At the HSE06 hybrid DFT level, orthorhombic Ba₂MgSb₂ (space group Cmc2₁) (on the lattice of Ba2MgBi2) shows a computed minimum direct energy gap of 1.479 eV. At the r2SCAN meta-GGA level, tetragonal Hf₃ScTi₄As₄ (space group I4mm) (remark: without LO-TO splitting) shows a highest Γ-point phonon frequency of 372 cm-1.